Computed values

MgAg5Ga2 [I4/mmm]; r²SCAN; optical absorption per unit volume of a small spherical particle in water between 400 and 700 nm: 20 μm²/μm³; optical absorption per unit volume of a small spherical particle in water between 700 and 1350 nm: 1.5 μm²/μm³
magnesium vanadium boride MgVB$_4$ [P6/mmm]; r²SCAN; optical absorption per unit volume of a small spherical particle in water between 400 and 700 nm: 16 μm²/μm³; optical absorption per unit volume of a small spherical particle in water between 700 and 1350 nm: 6.7 μm²/μm³
hexagonal diuranium trinitride; r²SCAN; optical absorption per unit volume of a small spherical particle in water between 400 and 700 nm: 8.6 μm²/μm³; optical absorption per unit volume of a small spherical particle in water between 700 and 1350 nm: 8.2 μm²/μm³
CoNi intermetallic [R-3m]; r²SCAN; optical absorption per unit volume of a small spherical particle in water between 400 and 700 nm: 12 μm²/μm³; optical absorption per unit volume of a small spherical particle in water between 700 and 1350 nm: 3.5 μm²/μm³
SrLa$_2$Ag$_6$ intermetallic [P6/mmm]; r²SCAN; optical absorption per unit volume of a small spherical particle in water between 400 and 700 nm: 36 μm²/μm³; optical absorption per unit volume of a small spherical particle in water between 700 and 1350 nm: 5.0 μm²/μm³
SmPtGe2 [Immm]; r²SCAN; optical absorption per unit volume of a small spherical particle in water between 400 and 700 nm: 12 μm²/μm³; optical absorption per unit volume of a small spherical particle in water between 700 and 1350 nm: 6.0 μm²/μm³
TaNb2S6 [C2/m]; r2SCAN+rVV10; optical absorption per unit volume of a small spherical particle in water between 400 and 700 nm: 20 μm²/μm³; optical absorption per unit volume of a small spherical particle in water between 700 and 1350 nm: 6.2 μm²/μm³
Fe2Ge [P-3m1]; r²SCAN; optical absorption per unit volume of a small spherical particle in water between 400 and 700 nm: 19 μm²/μm³; optical absorption per unit volume of a small spherical particle in water between 700 and 1350 nm: 5.9 μm²/μm³
Mn2Ir6B [Fm-3m]; r²SCAN; optical absorption per unit volume of a small spherical particle in water between 400 and 700 nm: 12 μm²/μm³; optical absorption per unit volume of a small spherical particle in water between 700 and 1350 nm: 3.9 μm²/μm³
La2Ir2Sn [C2/c]; r²SCAN; optical absorption per unit volume of a small spherical particle in water between 400 and 700 nm: 13 μm²/μm³; optical absorption per unit volume of a small spherical particle in water between 700 and 1350 nm: 5.1 μm²/μm³
Ti$_3$W intermetallic [P2$_1$/m]; r²SCAN; optical absorption per unit volume of a small spherical particle in water between 400 and 700 nm: 13 μm²/μm³; optical absorption per unit volume of a small spherical particle in water between 700 and 1350 nm: 5.2 μm²/μm³
palladium indium phosphide Pd$_8$In$_2$P [Immm]; r²SCAN; optical absorption per unit volume of a small spherical particle in water between 400 and 700 nm: 21 μm²/μm³; optical absorption per unit volume of a small spherical particle in water between 700 and 1350 nm: 5.1 μm²/μm³